Computed values

CoRu (P-3m1) / PBEsol+DMFT / calculated bandgap energy: 0.0 eV